Computed values

Task: estimate the r2SCAN+rVV10 result for Ca2InBi4 (I4/mmm).
Answer: EFG Vzz (Ca) -0.79 ×10²¹ V/m², quadrupole asymmetry parameter for calcium 0.97, magnitude of e²qQ/h at the Ca site 0.781 MHz, highest Ca NQR frequency 0.150 MHz, EFG Vzz (In) 4.08 ×10²¹ V/m² and quadrupole asymmetry parameter for indium 0.00